DFT results

GGA-PBEsol run on K2Ge2Br4ICl (space group Pm) (remark: doubtful) finished: electron effective mass = 0.38 mₑ
GGA-PBEsol run on ScCuBe2Te4 (space group Ama2) (remark: doubtful) finished: electron effective mass = 1.06 mₑ
GGA-PBEsol run on magnesium tetraboride (space group Pnma) finished: electron effective mass = 0.45 mₑ
GGA-PBEsol run on ordered Mg0.125Zn0.875Te (space group I-42m) finished: electron effective mass = 0.09 mₑ
DFT-LDA run on C10H4F2O2S (space group Pnma), at 1.5 GPa finished: electron effective mass = 2.24 mₑ
DFT-LDA run on antimony pentachloride (space group P6_3/mmc) finished: electron effective mass = 0.30 mₑ
optB88-vdW run on indium selenoiodide (space group P3m1), on the lattice of InSeBr finished: electron effective mass = 0.30 mₑ
GGA-PBEsol run on cadmium titanate (space group P-1), on the lattice of CuTiO3 (remark: doubtful) finished: electron effective mass = 1.25 mₑ
DFT-LDA run on Zn2SrBaCl8 (space group I-4) finished: electron effective mass = 0.39 mₑ
AM05 run on Rb2TlCl5 (space group I4mm) finished: electron effective mass = 0.65 mₑ
rVV10 run on C5H3I2N (space group Fmm2), at 3 GPa finished: electron effective mass = 0.75 mₑ
HISS run on TiHfPb2O6 (space group Fm-3m) finished: electron effective mass = 0.29 mₑ
DFT-LDA run on fluorine (space group R-3m), at 2 GPa finished: electron effective mass = 1.47 mₑ
DFT-LDA run on Rb2KCu3Bi2 (space group R-3m) finished: electron effective mass = 0.20 mₑ
r2SCAN meta-GGA run on magnesium molybdate (space group I4_1/a) finished: electron effective mass = 1.36 mₑ
DFT-LDA run on C6H22F4N2Sn (space group P-1) finished: electron effective mass = 0.82 mₑ
r²SCAN+rVV10 run on carbon disulfide (space group Pnma) (remark: doubtful) finished: electron effective mass = 1.44 mₑ
PBEsol+U run on Hg3Mg2SeSTe3 (space group C222_1) (remark: doubtful: the gap is so narrow that the bands may be inverted) finished: electron effective mass = 0.04 mₑ
r²SCAN+D3(BJ) run on Ca3Bi3As2PS3 (space group Cm) finished: electron effective mass = 0.48 mₑ
HSE06 hybrid DFT run on AuBaSeF (space group P4/nmm), on the lattice of BaAgSeF finished: electron effective mass = 0.32 mₑ
HSE06+D3 run on NbTaI6Br2 (space group C2), +0.75% uniaxial strain along [010] finished: electron effective mass = 1.75 mₑ
LMBJ run on Pb3ZnS4 (space group P-43m) finished: electron effective mass = 0.42 mₑ
GGA-PBEsol run on Cd4Mg4Te3SSe4 (space group P1), on the lattice of Mg4Pb4Te3SSe4 finished: electron effective mass = 0.09 mₑ
r²SCAN+rVV10 run on NiLaO6I (space group P312) finished: electron effective mass = 0.82 mₑ